With r2SCAN, we obtain for wurtzite-derived Zn<sub>2</sub>PN<sub>3</sub> (uniaxial [100] strain of -1.2%) a harmonic average of the effective mass of holes over crystal directions of 0.846 m0, a strain energy E<sub>s</sub> of 1.345 meV per atom and a σ<sub>uniaxial</sub> (tensile > 0) of -3.388 GPa.